Simulation summary

## fcc silver, silver-vacancy-assisted migration of silver-site molybdenum, path: the lowest for long-range travel
DFT-PBEsol results
remark: a rival form or path lies close; this method missed its lab check
migration volume (positive if pressure raises the barrier): 2.9 Å³
lowest slope of migration energy vs. tensile biaxial strain in the (111) plane among hop orientations: -40 meV/%
highest slope of migration energy vs. tensile biaxial strain in the (111) plane among hop orientations: -9 meV/%
lowest (signed) strain coefficient of the migration energy among orientations, under uniaxial tension along [100]: -68 meV/%
maximum strain derivative of the migration barrier over orientations, uniaxial stress along [100] (tensile strain positive): 29 meV/%

## zinc-blende InP (space group F-43m), Be migration by the interstitial mechanism, path: the lowest for long-range travel, charge +2
DFT-r2SCAN results
remark: a rival form or path lies close; this method missed its lab check
migration volume (positive if pressure raises the barrier): -1.7 Å³
lowest slope of migration energy vs. tensile biaxial strain in the (001) plane among hop orientations: 5 meV/%
highest slope of migration energy vs. tensile biaxial strain in the (001) plane among hop orientations: 11 meV/%
lowest (signed) strain coefficient of the migration energy among orientations, under uniaxial tension along [110]: -24 meV/%
maximum strain derivative of the migration barrier over orientations, uniaxial stress along [110] (tensile strain positive): 35 meV/%

## cubic diamond (carbon), arsenic interstitial migration, path: the lowest for long-range travel, charge -1
DFT-r2SCAN results
remark: a change of spin could lower the barrier; a rival form or path lies close; this method missed its lab check
migration volume (positive if pressure raises the barrier): 2.0 Å³
lowest slope of migration energy vs. tensile biaxial strain in the (001) plane among hop orientations: -297 meV/%
highest slope of migration energy vs. tensile biaxial strain in the (001) plane among hop orientations: 29 meV/%
lowest (signed) strain coefficient of the migration energy among orientations, under uniaxial tension along [110]: -483 meV/%
maximum strain derivative of the migration barrier over orientations, uniaxial stress along [110] (tensile strain positive): 226 meV/%

## anatase titanium dioxide (space group No. 141), calcium interstitial migration, path: the lowest for long-range travel, charge +2
DFT-PBEsol results
remark: a rival form or path lies close; not checked against measurements
migration volume (positive if pressure raises the barrier): 3.6 Å³
strain derivative of the migration barrier for biaxial strain in the (001) plane (tensile positive): -18 meV/%
lowest (signed) strain coefficient of the migration energy among orientations, under uniaxial tension along [100]: -165 meV/%
maximum strain derivative of the migration barrier over orientations, uniaxial stress along [100] (tensile strain positive): 150 meV/%

## argutite (germania), germanium-vacancy-assisted migration of germanium-site niobium, path: the lowest for long-range travel along one line, charge -3
DFT-r2SCAN results
remark: a rival form or path lies close; not checked against measurements
migration volume (positive if pressure raises the barrier): 7.7 Å³
strain derivative of the migration barrier for biaxial strain in the (001) plane (tensile positive): -169 meV/%
lowest (signed) strain coefficient of the migration energy among orientations, under uniaxial tension along [100]: -62 meV/%
maximum strain derivative of the migration barrier over orientations, uniaxial stress along [100] (tensile strain positive): -28 meV/%

## alpha-beryllium oxide, oxygen-vacancy-assisted migration of oxygen-site carbon, path: the lowest for long-range travel within one plane, charge -2
DFT-HSE06 results
remark: a rival form or path lies close; not checked against measurements
migration volume (positive if pressure raises the barrier): 6.4 Å³
strain derivative of the migration barrier for biaxial strain in the (001) plane (tensile positive): -165 meV/%
lowest (signed) strain coefficient of the migration energy among orientations, under uniaxial tension along [100]: -146 meV/%
maximum strain derivative of the migration barrier over orientations, uniaxial stress along [100] (tensile strain positive): 0 meV/%

## rocksalt magnesium oxide, oxygen-vacancy-assisted migration of oxygen-site sulfur, path: the lowest for long-range travel, charge 0
DFT-PBEsol results
remark: a rival form or path lies close; not checked against measurements
migration volume (positive if pressure raises the barrier): 8.8 Å³
lowest slope of migration energy vs. tensile biaxial strain in the (001) plane among hop orientations: -205 meV/%
highest slope of migration energy vs. tensile biaxial strain in the (001) plane among hop orientations: -77 meV/%
lowest (signed) strain coefficient of the migration energy among orientations, under uniaxial tension along [110]: -210 meV/%
maximum strain derivative of the migration barrier over orientations, uniaxial stress along [110] (tensile strain positive): 17 meV/%

## rhombohedral LaAlO3 (space group R-3c), Sb migration by the interstitial mechanism, path: the lowest for long-range travel, charge +3
DFT-PBEsol results
remark: rough, as the host's stress is far from linear; a rival form or path lies close; an unconfirmed saddle; not checked against measurements
migration volume (positive if pressure raises the barrier): 5.3 Å³
strain derivative of the migration barrier for biaxial strain in the (001) plane (tensile positive): -98 meV/%
lowest (signed) strain coefficient of the migration energy among orientations, under uniaxial tension along [100]: -73 meV/%
maximum strain derivative of the migration barrier over orientations, uniaxial stress along [100] (tensile strain positive): 77 meV/%

## rocksalt tantalum carbide, carbon-vacancy-assisted migration of carbon-site boron, path: the lowest for long-range travel
DFT-r2SCAN results
remark: a rival form or path lies close; not checked against measurements
migration volume (positive if pressure raises the barrier): 3.9 Å³
lowest slope of migration energy vs. tensile biaxial strain in the (001) plane among hop orientations: -208 meV/%
highest slope of migration energy vs. tensile biaxial strain in the (001) plane among hop orientations: -57 meV/%
lowest (signed) strain coefficient of the migration energy among orientations, under uniaxial tension along [100]: -124 meV/%
maximum strain derivative of the migration barrier over orientations, uniaxial stress along [100] (tensile strain positive): 5 meV/%

## α-cobalt, cobalt-vacancy-assisted migration of cobalt-site gallium, path: the lowest for long-range travel
RPBE results
remark: a rival form or path lies close; this method missed its lab check
migration volume (positive if pressure raises the barrier): 1.8 Å³
strain derivative of the migration barrier for biaxial strain in the (001) plane (tensile positive): -57 meV/%
lowest (signed) strain coefficient of the migration energy among orientations, under uniaxial tension along [100]: -44 meV/%
maximum strain derivative of the migration barrier over orientations, uniaxial stress along [100] (tensile strain positive): 33 meV/%

## zincite (zinc oxide), zinc-vacancy-assisted migration of zinc-site beryllium, path: the lowest for long-range travel, charge -2
DFT-PBEsol results
remark: a rival form or path lies close; not checked against measurements
migration volume (positive if pressure raises the barrier): 7.0 Å³
strain derivative of the migration barrier for biaxial strain in the (001) plane (tensile positive): -85 meV/%
lowest (signed) strain coefficient of the migration energy among orientations, under uniaxial tension along [100]: -39 meV/%
maximum strain derivative of the migration barrier over orientations, uniaxial stress along [100] (tensile strain positive): -14 meV/%

## hexagonal La2O3 (space group P-3m1), S migration by the interstitial mechanism, path: the lowest for long-range travel within one plane, charge +2
DFT-PBEsol results
remark: a rival form or path lies close; not checked against measurements
migration volume (positive if pressure raises the barrier): 9.8 Å³
strain derivative of the migration barrier for biaxial strain in the (001) plane (tensile positive): 7 meV/%
lowest (signed) strain coefficient of the migration energy among orientations, under uniaxial tension along [100]: -99 meV/%
maximum strain derivative of the migration barrier over orientations, uniaxial stress along [100] (tensile strain positive): 52 meV/%

## Au (space group Fm-3m), Nb migration by the vacancy mechanism, path: the lowest for long-range travel, on Au's site, paired with a vacancy of Au
RPBE results
remark: the same calculation in PBEsol missed its lab check
migration volume (positive if pressure raises the barrier): 4.0 Å³
lowest slope of migration energy vs. tensile biaxial strain in the (111) plane among hop orientations: -20 meV/%
highest slope of migration energy vs. tensile biaxial strain in the (111) plane among hop orientations: -15 meV/%
lowest (signed) strain coefficient of the migration energy among orientations, under uniaxial tension along [100]: -63 meV/%
maximum strain derivative of the migration barrier over orientations, uniaxial stress along [100] (tensile strain positive): 28 meV/%

## zincblende zinc sulphide, silver interstitial migration, path: the lowest for long-range travel, charge +1
DFT-r2SCAN results
remark: a rival form or path lies close; an unconfirmed saddle; not checked against measurements
migration volume (positive if pressure raises the barrier): 3.9 Å³
strain derivative of the migration barrier for biaxial strain in the (001) plane (tensile positive): -15 meV/%
lowest (signed) strain coefficient of the migration energy among orientations, under uniaxial tension along [110]: -22 meV/%
maximum strain derivative of the migration barrier over orientations, uniaxial stress along [110] (tensile strain positive): 6 meV/%